First-principles data

Compound, Space group, System, Theory, Remark, Kink creation energy [meV], "Estimated mean separation of thermally excited kinks (25 °C, independent-kink approximation) [nm]", "Estimated mean separation of thermally excited kinks (200 °C, independent-kink approximation) [nm]", "Estimated mean separation of thermally excited kinks (400 °C, independent-kink approximation) [nm]"
cubic Ta (tantalum), "Im-3m, #229", "kink in a ledge lying along [1-11] on the (110) surface plane, unreconstructed, from vicinal (17 14 -5) and (15 10 -3) surfaces, kink spacings 12.3 and 10.4 Å, terrace widths 9.6 and 9.1 Å, averaged over the two kink types", PBEsol, the same calculation in r2SCAN+rVV10 missed its lab check; not converged with the slab's thickness or the k-mesh, 142, 35, 4.9, 1.9